Relaxed structures from a DFT study of these cases:
- a Si dangling bond (backed by three C) with N in place of the Si near the interface of Al2O3 on 4H-SiC(0001)
- a Si dangling bond (backed by three C) near the interface of Al2O3 on 4H-SiC(0001)

They can include metastable forms and reference structures, such as a clean host or a free molecule. Learned potentials proposed many of the starting structures, and made any amorphous part.

A periodic cell (Al50C75H3NO81Si74, charge +2), relaxed in HSE06:
284
Lattice="11.0974 0 0 -0.4268 11.0892 0 0.2194 0.2714 24.2736" pbc="T T T"
C 8.165 0.793 0.13
C 10.313 3.079 0.232
C 7.303 3.742 0.22
C 4.271 4.433 0.183
C 6.474 6.652 0.23
C 0.425 8.206 0.209
C 5.574 9.623 0.189
C 0.045 0.088 0.294
C 5.162 1.513 0.324
C 3.418 7.513 0.284
C 8.667 8.91 0.256
C 2.577 10.476 0.277
C 2.204 2.332 0.374
C 1.278 5.231 0.369
C 9.45 5.976 0.434
Si 6.473 0.261 0.804
Si 8.595 2.517 0.793
Si 5.596 3.266 0.842
Si 4.727 6.187 0.762
Si 6.884 8.399 0.788
Si 0.448 1.837 0.884
Si 7.721 5.446 0.899
Si 1.689 7.012 0.862
Si 3.908 9.209 0.902
Si 0.863 9.896 0.883
Si 8.989 10.678 0.857
Si 3.478 1.068 0.987
Si 2.624 4.051 0.998
Si 9.904 7.698 0.986
Si 10.695 4.737 1.056
C 6.459 0.297 2.733
C 8.59 2.522 2.734
C 4.725 6.226 2.709
C 6.898 8.441 2.716
C 3.462 1.058 2.836
C 0.481 1.803 2.786
C 5.592 3.268 2.754
C 7.724 5.472 2.792
C 1.737 6.968 2.776
C 9.872 7.708 2.848
C 3.879 9.208 2.781
C 0.904 9.926 2.781
C 9.013 10.669 2.762
C 2.606 4.023 2.851
C 10.708 4.741 2.894
Si 5.177 7.954 3.337
Si 1.745 0.558 3.417
Si 9.86 1.304 3.393
Si 6.883 2.03 3.36
Si 3.901 2.789 3.428
Si 8.986 4.235 3.428
Si 6.01 4.995 3.368
Si 3.032 5.759 3.396
Si 8.152 7.206 3.397
Si 2.175 8.693 3.402
Si 10.29 9.443 3.414
Si 7.308 10.165 3.371
Si 4.334 10.913 3.409
Si 0.9 3.51 3.459
Si 0.05 6.48 3.456
C 1.751 0.559 5.312
C 9.863 1.307 5.302
C 6.874 2.038 5.279
C 3.892 2.782 5.322
C 0.902 3.513 5.346
C 8.997 4.252 5.326
C 6.015 4.999 5.276
C 3.03 5.745 5.3
C 0.049 6.476 5.342
C 8.151 7.216 5.301
C 5.171 7.96 5.258
C 2.18 8.69 5.306
C 10.291 9.444 5.309
C 7.303 10.171 5.285
C 4.319 10.912 5.305
Si 4.743 6.237 5.845
Si 6.452 0.316 5.907
Si 3.459 1.05 5.922
Si 0.473 1.785 5.939
Si 8.573 2.526 5.923
Si 5.603 3.276 5.9
Si 2.612 4.016 5.924
Si 10.71 4.748 5.943
Si 7.719 5.494 5.899
Si 1.756 6.97 5.928
Si 9.862 7.719 5.922
Si 6.873 8.451 5.89
Si 3.889 9.185 5.9
Si 0.901 9.923 5.927
Si 9.009 10.671 5.918
C 6.441 0.322 7.798
C 3.463 1.051 7.814
C 0.482 1.787 7.832
C 8.567 2.533 7.817
C 5.604 3.293 7.811
C 2.613 4.019 7.835
C 10.704 4.748 7.833
C 7.718 5.503 7.816
C 4.741 6.239 7.751
C 1.76 6.954 7.837
C 9.864 7.717 7.807
C 6.864 8.455 7.81
C 3.889 9.183 7.82
C 0.908 9.911 7.818
C 9.005 10.67 7.811
Si 6.427 6.73 8.327
Si 8.141 0.804 8.438
Si 5.167 1.563 8.422
Si 2.197 2.284 8.449
Si 10.28 3.009 8.44
Si 4.326 4.534 8.361
Si 9.429 6.005 8.441
Si 3.474 7.449 8.365
Si 8.582 8.943 8.434
Si 5.593 9.7 8.442
Si 10.726 11.139 8.443
Si 7.311 3.781 8.453
Si 1.31 5.23 8.463
Si 0.475 8.189 8.45
Si 2.604 10.418 8.452
C 8.123 0.797 10.332
C 5.162 1.641 10.295
C 10.27 2.99 10.32
C 9.372 6.02 10.31
C 0.522 8.141 10.344
C 8.54 8.911 10.312
C 5.59 9.726 10.336
C 10.742 11.113 10.331
C 2.244 2.324 10.359
C 7.328 3.801 10.366
C 4.389 4.806 10.36
C 1.277 5.205 10.373
C 6.111 6.645 10.382
C 3.674 7.25 10.371
C 2.633 10.386 10.359
N 4.755 6.248 10.523
Si 0.493 1.781 10.908
Si 8.565 2.504 10.914
Si 5.641 3.356 10.943
Si 8.989 10.656 10.915
Si 6.408 0.367 10.978
Si 3.505 1.072 10.97
Si 2.619 4.083 10.963
Si 10.618 4.729 10.95
Si 7.694 5.524 11.031
Si 1.783 6.871 10.976
Si 9.845 7.712 10.972
Si 6.799 8.475 10.985
Si 3.951 9.154 10.964
Si 0.921 9.864 10.97
H 0.542 1.741 12.378
O 10.465 4.684 12.525
O 9.061 10.72 12.541
O 6.188 0.397 12.602
O 3.646 1.153 12.637
O 8.436 2.442 12.565
O 5.597 3.242 12.594
O 2.823 4.062 12.621
O 7.82 5.807 12.613
O 1.891 6.872 12.617
O 9.715 7.886 12.613
O 6.839 8.296 12.563
O 3.84 9.25 12.59
O 0.901 9.631 12.6
Al 4.269 10.82 13.48
Al 4.025 2.898 13.58
Al 8.05 7.443 13.551
Al 9.399 4.001 13.732
Al 1.964 8.454 13.724
Al 10.161 9.391 13.72
Al 9.581 0.986 13.777
Al 6.913 2.34 13.76
Al 2.566 5.397 13.995
O 10.376 2.55 14.124
O 10.513 11.073 14.389
O 7.972 1.01 14.606
O 5.162 1.946 14.629
O 7.755 3.761 14.571
O 8.649 8.914 14.6
O 2.709 10.104 14.57
O 3.942 4.377 14.747
O 2.864 7.061 14.739
O 0.441 8.693 14.786
O 2.062 1.682 14.863
Al 1.117 11.063 14.892
O 1.265 4.532 14.961
Al 0.728 2.781 15.088
O 9.786 5.152 15.079
O 5.155 10.454 15.117
O 7.648 6.799 15.227
Al 7.959 5.119 15.739
Al 6.688 11.168 15.787
Al 0.146 5.468 16.013
Al 3.828 9.602 16.06
Al 8.146 8.372 16.228
Al 4.753 1.381 16.252
Al 4.461 4.386 16.441
Al 2.845 7.155 16.506
O 10.966 2.373 16.637
O 0.985 6.868 16.649
Al 0.375 8.595 16.629
O 0.592 10.684 16.615
O 6.254 4.358 16.75
O 4.529 8 16.822
O 2.306 8.877 16.826
O 6.412 1.376 16.887
O 7.363 10.001 16.899
O 3.472 11.115 16.99
O 4.062 2.768 17.144
O 9.703 8.449 17.144
O 8.9 5.065 17.329
O 3.265 5.524 17.271
Al 0.244 0.946 17.603
O 0.363 4.678 17.649
Al 6.862 2.933 17.713
O 7.289 7.435 17.702
Al 10.047 3.557 17.765
Al 1.931 10.438 17.845
O 8.544 2.617 18.098
Al 5.63 7.777 18.207
O 1.867 1.086 18.381
Al 1.89 5.16 18.429
Al 8.641 6.478 18.37
Al 3.289 2.11 18.595
O 0.581 9.057 18.612
O 9.664 11.198 18.55
Al 7.123 10.303 18.688
O 5.545 9.474 18.89
Al 9.896 9.078 18.982
O 10.661 2.572 19.22
O 2.385 3.548 19.216
O 2.712 9.969 19.324
Al 9.154 1.438 19.407
O 6.165 3.457 19.362
O 9.819 7.243 19.424
O 7.376 0.805 19.545
O 4.609 1.177 19.481
O 5.358 6.457 19.515
O 8.187 9.295 19.618
O 1.699 6.43 19.684
Al 4.31 10.456 19.682
O 8.131 5.515 19.773
Al 1.779 8.419 19.841
Al 6.475 5.116 19.953
Al 1.018 2.832 20.13
Al 5.916 2.048 20.463
O 3.366 8.12 20.631
Al 9.43 6.296 20.93
O 10.203 9.693 20.969
O 1.521 1.362 21.056
Al 4.424 6.885 21.059
O 9.617 1.152 21.206
O 0.672 4.178 21.196
Al 1.505 5.811 21.43
Al 8.51 9.187 21.416
O 4.501 10.321 21.445
Al 11.156 0.257 21.504
O 1.364 9.11 21.52
O 4.419 2.551 21.612
O 3.42 5.469 21.612
O 11.027 6.848 21.737
O 8.281 7.4 21.723
O 7.204 2.337 21.795
O 6.442 5.144 21.788
O 5.721 7.871 21.862
O 9.245 4.698 22.025
O 7.259 10.358 21.975
Al 2.987 1.439 22.139
Al 3.021 9.327 22.052
Al 8.256 0.939 22.382
Al 7.657 3.957 22.521
Al -0.014 8.534 22.521
Al 5.743 9.591 22.493
Al 3.941 4.063 22.62
Al 6.882 6.783 22.571
Al 10.836 4.216 22.741
O 9.353 9.15 23.136
O 2.758 10.963 23.057
O 0.379 0.352 23.157
O 2.612 2.813 23.196
O 1.222 5.26 23.232
O 3.528 8.063 23.152
H 5.355 1.778 23.504
H 9.726 6.293 23.619

A periodic cell (Al50C75H3NO81Si74, charge +1, net moment 1 μB), relaxed in HSE06:
284
Lattice="11.0974 0 0 -0.4268 11.0892 0 0.2194 0.2714 24.2736" pbc="T T T"
C 8.165 0.791 0.129
C 10.314 3.077 0.23
C 7.303 3.74 0.218
C 4.271 4.432 0.182
C 6.474 6.65 0.229
C 0.425 8.204 0.209
C 5.575 9.621 0.187
C 0.045 0.085 0.293
C 5.162 1.511 0.323
C 3.418 7.511 0.281
C 8.668 8.908 0.255
C 2.577 10.474 0.276
C 2.204 2.331 0.374
C 1.279 5.229 0.369
C 9.451 5.974 0.432
Si 6.473 0.259 0.808
Si 8.595 2.515 0.796
Si 5.596 3.264 0.845
Si 4.728 6.186 0.766
Si 6.884 8.396 0.792
Si 0.448 1.835 0.886
Si 7.722 5.444 0.903
Si 1.691 7.011 0.865
Si 3.909 9.206 0.904
Si 0.863 9.894 0.886
Si 8.989 10.676 0.859
Si 3.479 1.067 0.988
Si 2.624 4.049 1.001
Si 9.904 7.696 0.99
Si 10.696 4.735 1.058
C 6.459 0.295 2.731
C 8.591 2.519 2.732
C 4.726 6.223 2.706
C 6.899 8.438 2.714
C 3.462 1.056 2.834
C 0.482 1.801 2.784
C 5.593 3.265 2.752
C 2.606 4.021 2.849
C 7.725 5.469 2.79
C 1.738 6.966 2.774
C 9.872 7.705 2.847
C 3.879 9.205 2.779
C 0.904 9.923 2.781
C 9.014 10.666 2.761
C 10.709 4.739 2.891
Si 5.177 7.95 3.345
Si 1.746 0.556 3.42
Si 9.86 1.301 3.396
Si 6.883 2.026 3.364
Si 3.903 2.787 3.432
Si 8.986 4.233 3.432
Si 6.01 4.993 3.375
Si 3.033 5.757 3.403
Si 8.151 7.203 3.403
Si 2.177 8.689 3.407
Si 10.29 9.44 3.418
Si 7.308 10.161 3.376
Si 4.335 10.909 3.412
Si 0.9 3.508 3.462
Si 0.051 6.477 3.46
C 1.752 0.556 5.312
C 9.863 1.303 5.302
C 6.875 2.033 5.277
C 3.894 2.779 5.321
C 0.903 3.51 5.343
C 8.998 4.248 5.323
C 6.015 4.996 5.274
C 3.032 5.742 5.296
C 0.05 6.473 5.34
C 8.151 7.213 5.3
C 5.172 7.955 5.256
C 2.182 8.687 5.305
C 10.292 9.44 5.309
C 7.303 10.166 5.283
C 4.32 10.908 5.303
Si 6.453 0.31 5.911
Si 3.462 1.048 5.925
Si 0.474 1.783 5.941
Si 8.573 2.524 5.926
Si 5.606 3.275 5.907
Si 2.613 4.015 5.93
Si 10.71 4.745 5.945
Si 7.718 5.49 5.912
Si 4.744 6.233 5.871
Si 1.759 6.965 5.935
Si 9.861 7.713 5.926
Si 6.871 8.445 5.905
Si 3.893 9.18 5.909
Si 0.903 9.919 5.93
Si 9.007 10.666 5.921
C 4.743 6.235 7.748
C 6.442 0.315 7.802
C 3.465 1.048 7.813
C 0.483 1.783 7.831
C 8.568 2.529 7.818
C 5.607 3.288 7.807
C 2.615 4.015 7.829
C 10.707 4.746 7.833
C 7.72 5.501 7.807
C 1.762 6.953 7.832
C 9.865 7.714 7.808
C 6.864 8.447 7.805
C 3.891 9.178 7.816
C 0.91 9.908 7.818
C 9.005 10.665 7.812
Si 8.14 0.8 8.44
Si 5.171 1.562 8.422
Si 2.2 2.285 8.447
Si 10.281 3.008 8.439
Si 4.33 4.535 8.386
Si 9.423 6 8.441
Si 6.423 6.719 8.396
Si 3.482 7.441 8.398
Si 0.479 8.181 8.45
Si 8.574 8.934 8.435
Si 5.595 9.684 8.448
Si 10.726 11.135 8.441
Si 7.311 3.787 8.452
Si 1.317 5.23 8.46
Si 2.611 10.412 8.451
C 8.121 0.794 10.335
C 5.165 1.633 10.297
C 10.27 2.99 10.319
C 4.386 4.771 10.34
C 9.38 6.018 10.313
C 6.178 6.655 10.336
C 0.526 8.141 10.346
C 8.541 8.908 10.315
C 10.739 11.112 10.329
C 2.242 2.32 10.358
C 7.327 3.809 10.369
C 1.29 5.205 10.37
C 3.651 7.268 10.354
C 5.589 9.705 10.35
C 2.635 10.385 10.36
N 4.748 6.236 10.564
Si 0.492 1.78 10.903
Si 8.56 2.509 10.907
Si 5.633 3.361 10.935
Si 10.63 4.732 10.946
Si 8.986 10.649 10.91
Si 6.404 0.35 10.977
Si 3.506 1.07 10.965
Si 2.637 4.08 10.954
Si 7.687 5.548 11.038
Si 1.802 6.876 10.973
Si 9.852 7.713 10.966
Si 6.798 8.429 10.995
Si 3.94 9.131 10.966
Si 0.923 9.866 10.962
H 0.535 1.736 12.374
O 10.498 4.678 12.525
O 9.066 10.723 12.539
O 6.182 0.39 12.605
O 3.644 1.157 12.637
O 8.438 2.445 12.564
O 5.607 3.24 12.595
O 2.82 4.059 12.621
O 7.871 5.783 12.636
O 1.886 6.862 12.625
O 9.728 7.892 12.612
O 6.855 8.3 12.584
O 3.809 9.244 12.602
O 0.902 9.647 12.598
Al 8.064 7.439 13.548
Al 4.259 10.822 13.472
Al 4.037 2.916 13.566
Al 9.386 4.027 13.708
Al 1.989 8.468 13.701
Al 10.162 9.404 13.704
Al 9.574 1.003 13.763
Al 6.911 2.349 13.752
Al 2.558 5.41 13.971
O 10.361 2.568 14.128
O 10.498 11.086 14.395
O 7.968 1.016 14.603
O 5.158 1.963 14.632
O 7.752 3.763 14.577
O 8.668 8.91 14.606
O 2.713 10.116 14.58
O 3.94 4.392 14.741
O 2.871 7.071 14.737
O 0.458 8.725 14.78
O 2.044 1.67 14.879
Al 1.104 11.049 14.884
O 1.267 4.535 14.959
Al 0.72 2.783 15.079
O 9.782 5.169 15.072
O 5.148 10.469 15.124
O 7.645 6.807 15.235
Al 7.963 5.126 15.73
Al 6.686 11.177 15.783
Al 0.146 5.472 15.999
Al 3.822 9.611 16.06
Al 4.747 1.38 16.243
Al 8.149 8.376 16.223
Al 4.453 4.389 16.431
Al 2.842 7.16 16.499
O 10.961 2.381 16.639
O 0.98 6.876 16.636
Al 0.374 8.605 16.616
O 0.586 10.677 16.618
O 6.242 4.365 16.754
O 4.528 8.007 16.824
O 2.306 8.88 16.835
O 6.405 1.38 16.888
O 7.362 10.007 16.897
O 3.469 11.12 17.003
O 4.055 2.77 17.139
O 9.704 8.455 17.148
O 8.895 5.067 17.326
O 3.26 5.529 17.27
Al 0.239 0.943 17.586
O 0.357 4.688 17.644
Al 6.855 2.939 17.706
O 7.288 7.443 17.708
Al 10.042 3.563 17.761
Al 1.925 10.439 17.849
O 8.537 2.622 18.094
Al 5.629 7.781 18.206
O 1.856 1.089 18.381
Al 1.886 5.163 18.424
Al 8.638 6.478 18.366
O 9.659 11.212 18.546
Al 3.283 2.109 18.586
O 0.581 9.06 18.618
Al 7.124 10.308 18.685
O 5.546 9.479 18.89
Al 9.896 9.073 18.981
O 10.646 2.595 19.23
O 2.38 3.548 19.21
O 2.707 9.978 19.333
Al 9.151 1.448 19.404
O 6.162 3.46 19.362
O 9.816 7.241 19.423
O 7.374 0.809 19.545
O 4.604 1.181 19.482
O 5.357 6.459 19.516
O 8.189 9.3 19.616
O 1.697 6.43 19.685
Al 4.309 10.461 19.68
O 8.129 5.515 19.771
Al 1.779 8.421 19.842
Al 6.473 5.117 19.951
Al 1.013 2.835 20.126
Al 5.914 2.052 20.462
O 3.369 8.122 20.625
Al 9.428 6.295 20.929
O 10.203 9.696 20.966
O 1.517 1.365 21.055
Al 4.424 6.887 21.062
O 9.614 1.154 21.205
O 0.675 4.179 21.198
Al 1.504 5.811 21.431
Al 8.511 9.188 21.415
O 4.503 10.321 21.443
Al 11.152 0.26 21.503
O 1.365 9.103 21.522
O 4.417 2.553 21.611
O 3.42 5.469 21.61
O 11.024 6.848 21.735
O 8.278 7.401 21.718
O 7.203 2.339 21.793
O 6.443 5.145 21.787
O 5.722 7.873 21.86
O 9.245 4.698 22.021
O 7.26 10.358 21.973
Al 2.984 1.441 22.139
Al 3.022 9.328 22.051
Al 8.254 0.941 22.384
Al 7.657 3.958 22.523
Al -0.013 8.533 22.527
Al 5.745 9.592 22.494
Al 3.94 4.064 22.623
Al 6.883 6.784 22.573
Al 10.836 4.217 22.743
O 3.528 8.059 23.146
O 9.353 9.147 23.133
O 2.757 10.963 23.053
O 0.379 0.348 23.154
O 2.61 2.814 23.194
O 1.223 5.263 23.23
H 5.354 1.775 23.503
H 9.726 6.292 23.618

A periodic cell (Al50C75H3NO81Si74), relaxed in HSE06:
284
Lattice="11.0974 0 0 -0.4268 11.0892 0 0.2194 0.2714 24.2736" pbc="T T T"
C 8.166 0.79 0.127
C 10.315 3.075 0.227
C 7.303 3.739 0.217
C 4.271 4.431 0.181
C 6.475 6.649 0.227
C 0.425 8.202 0.208
C 5.575 9.62 0.185
C 0.045 0.084 0.291
C 5.163 1.51 0.321
C 3.419 7.51 0.277
C 8.668 8.906 0.255
C 2.577 10.473 0.273
C 2.204 2.33 0.372
C 1.28 5.229 0.368
C 9.451 5.972 0.429
Si 6.474 0.258 0.809
Si 8.596 2.514 0.797
Si 5.597 3.262 0.848
Si 4.728 6.185 0.769
Si 6.884 8.395 0.795
Si 0.449 1.833 0.887
Si 7.722 5.443 0.905
Si 1.692 7.009 0.867
Si 3.909 9.204 0.904
Si 0.863 9.893 0.887
Si 8.99 10.674 0.861
Si 3.479 1.065 0.988
Si 2.624 4.048 1.003
Si 9.904 7.694 0.992
Si 10.696 4.734 1.058
C 6.46 0.292 2.728
C 8.591 2.517 2.729
C 4.726 6.221 2.703
C 6.899 8.435 2.713
C 3.463 1.054 2.831
C 0.482 1.799 2.782
C 5.594 3.263 2.751
C 2.607 4.019 2.848
C 7.725 5.467 2.789
C 1.739 6.964 2.772
C 9.873 7.703 2.846
C 3.88 9.203 2.776
C 0.905 9.921 2.779
C 9.014 10.663 2.759
C 10.709 4.737 2.888
Si 1.747 0.553 3.422
Si 9.86 1.298 3.398
Si 6.884 2.024 3.367
Si 3.904 2.785 3.436
Si 8.987 4.23 3.435
Si 6.01 4.991 3.381
Si 3.035 5.755 3.409
Si 8.151 7.2 3.408
Si 5.177 7.947 3.351
Si 2.178 8.687 3.411
Si 10.291 9.437 3.421
Si 7.308 10.159 3.38
Si 4.336 10.907 3.415
Si 0.901 3.506 3.464
Si 0.052 6.475 3.462
C 1.753 0.553 5.31
C 9.864 1.3 5.3
C 6.876 2.029 5.275
C 3.895 2.776 5.318
C 0.904 3.508 5.339
C 8.999 4.244 5.32
C 6.015 4.994 5.273
C 3.034 5.74 5.295
C 0.051 6.47 5.337
C 8.152 7.21 5.299
C 5.172 7.95 5.255
C 2.183 8.684 5.303
C 10.293 9.437 5.308
C 7.304 10.162 5.281
C 4.321 10.905 5.3
Si 6.453 0.306 5.916
Si 3.465 1.046 5.928
Si 0.475 1.781 5.943
Si 8.573 2.522 5.929
Si 5.607 3.273 5.915
Si 2.615 4.013 5.936
Si 10.712 4.742 5.948
Si 7.718 5.487 5.92
Si 4.745 6.23 5.89
Si 1.761 6.962 5.942
Si 9.861 7.709 5.93
Si 6.87 8.441 5.915
Si 3.895 9.176 5.917
Si 0.905 9.915 5.934
Si 9.007 10.662 5.924
C 6.442 0.307 7.804
C 3.466 1.045 7.811
C 0.483 1.78 7.828
C 8.569 2.525 7.818
C 5.609 3.284 7.802
C 2.617 4.012 7.822
C 10.709 4.743 7.832
C 7.723 5.496 7.802
C 4.745 6.231 7.754
C 1.764 6.95 7.825
C 9.866 7.71 7.808
C 6.864 8.441 7.803
C 3.892 9.174 7.812
C 0.912 9.905 7.817
C 9.005 10.661 7.811
Si 8.139 0.795 8.441
Si 5.174 1.561 8.424
Si 2.202 2.286 8.446
Si 10.282 3.006 8.439
Si 4.334 4.536 8.417
Si 9.421 5.995 8.444
Si 6.42 6.71 8.437
Si 3.487 7.433 8.433
Si 8.569 8.928 8.438
Si 10.726 11.132 8.44
Si 7.309 3.788 8.454
Si 1.324 5.228 8.46
Si 0.483 8.175 8.451
Si 5.594 9.671 8.456
Si 2.617 10.407 8.452
C 8.117 0.79 10.336
C 5.167 1.624 10.297
C 10.27 2.989 10.318
C 4.386 4.752 10.33
C 9.389 6.015 10.316
C 6.203 6.651 10.336
C 3.64 7.271 10.347
C 0.528 8.141 10.348
C 8.543 8.905 10.317
C 10.736 11.112 10.325
C 2.24 2.315 10.356
C 7.325 3.81 10.37
C 1.303 5.205 10.368
C 5.584 9.686 10.362
C 2.636 10.384 10.36
N 4.743 6.223 10.727
Si 0.493 1.779 10.898
Si 8.554 2.511 10.9
Si 5.617 3.369 10.925
Si 2.665 4.077 10.944
Si 10.647 4.736 10.941
Si 8.984 10.643 10.905
Si 6.397 0.334 10.976
Si 3.505 1.067 10.96
Si 7.682 5.563 11.042
Si 1.827 6.883 10.968
Si 9.858 7.712 10.961
Si 6.796 8.391 11.001
Si 3.923 9.099 10.966
Si 0.923 9.868 10.954
H 0.529 1.731 12.371
O 10.528 4.675 12.523
O 9.069 10.726 12.537
O 6.174 0.376 12.607
O 3.643 1.161 12.637
O 8.439 2.444 12.563
O 5.622 3.236 12.593
O 2.818 4.055 12.622
O 1.881 6.855 12.631
O 9.738 7.897 12.611
O 6.872 8.298 12.597
O 3.774 9.238 12.614
O 0.9 9.667 12.597
O 7.922 5.753 12.655
Al 4.053 2.94 13.548
Al 8.079 7.432 13.544
Al 4.246 10.826 13.463
Al 9.565 1.023 13.749
Al 6.908 2.36 13.745
Al 9.373 4.057 13.682
Al 2.022 8.483 13.673
Al 10.159 9.419 13.687
Al 2.562 5.429 13.937
O 10.346 2.588 14.129
O 10.474 11.098 14.405
O 7.961 1.025 14.601
O 5.155 1.981 14.634
O 7.751 3.766 14.585
O 8.684 8.906 14.609
O 2.719 10.129 14.591
O 3.942 4.408 14.734
O 2.88 7.086 14.734
O 0.477 8.768 14.774
O 2.019 1.647 14.898
Al 1.084 11.025 14.874
O 1.274 4.537 14.953
Al 0.714 2.784 15.065
O 9.78 5.186 15.065
O 5.138 10.491 15.136
O 7.644 6.815 15.241
Al 7.969 5.134 15.721
Al 6.684 11.187 15.78
Al 0.153 5.475 15.981
Al 3.816 9.62 16.063
Al 4.741 1.376 16.232
Al 8.152 8.381 16.217
Al 4.445 4.391 16.42
Al 2.84 7.165 16.49
O 10.955 2.389 16.64
O 0.974 6.886 16.62
Al 0.374 8.615 16.602
O 0.577 10.666 16.624
O 6.23 4.373 16.761
O 4.527 8.015 16.827
O 2.306 8.883 16.848
O 6.398 1.383 16.892
O 7.362 10.014 16.894
O 3.465 11.125 17.02
O 4.048 2.77 17.131
O 9.705 8.46 17.151
O 8.888 5.068 17.323
O 3.255 5.535 17.269
Al 0.232 0.941 17.565
O 0.353 4.699 17.637
Al 6.848 2.946 17.697
O 7.289 7.451 17.713
Al 10.038 3.57 17.755
Al 1.918 10.44 17.855
O 8.529 2.628 18.09
Al 5.627 7.786 18.205
O 1.841 1.093 18.38
Al 1.883 5.165 18.417
Al 8.635 6.478 18.362
O 9.654 11.228 18.542
Al 3.276 2.106 18.572
O 0.579 9.061 18.627
Al 7.126 10.314 18.681
O 5.547 9.484 18.892
Al 9.897 9.067 18.977
O 10.63 2.62 19.24
O 2.376 3.548 19.203
O 2.699 9.989 19.345
Al 9.148 1.461 19.401
O 6.16 3.462 19.363
O 9.814 7.239 19.421
O 7.371 0.813 19.548
O 4.598 1.186 19.483
O 5.358 6.462 19.517
O 8.192 9.307 19.615
O 1.695 6.429 19.684
Al 4.307 10.466 19.677
O 8.128 5.516 19.769
Al 1.779 8.42 19.841
Al 6.471 5.119 19.948
Al 1.009 2.837 20.119
Al 5.913 2.053 20.458
O 3.374 8.124 20.617
Al 9.426 6.293 20.927
O 10.206 9.698 20.967
O 1.513 1.368 21.053
Al 4.425 6.889 21.063
O 9.612 1.156 21.204
O 0.679 4.178 21.199
Al 1.503 5.81 21.429
Al 8.514 9.19 21.414
O 4.506 10.322 21.441
Al 11.148 0.263 21.502
O 1.367 9.09 21.525
O 4.416 2.554 21.612
O 3.421 5.47 21.609
O 11.021 6.845 21.733
O 8.278 7.402 21.714
O 7.201 2.34 21.792
O 6.445 5.147 21.785
O 5.725 7.874 21.858
O 9.245 4.697 22.018
Al 3.023 9.328 22.048
O 7.261 10.359 21.971
Al 2.981 1.442 22.136
Al 8.253 0.942 22.384
Al 7.656 3.958 22.524
Al -0.013 8.529 22.53
Al 5.746 9.592 22.494
Al 3.938 4.064 22.625
Al 6.884 6.785 22.573
Al 10.838 4.218 22.742
O 2.754 10.962 23.047
O 3.53 8.056 23.14
O 9.353 9.144 23.131
O 0.378 0.344 23.152
O 2.606 2.814 23.192
O 1.224 5.264 23.229
H 5.357 1.775 23.501
H 9.725 6.292 23.616
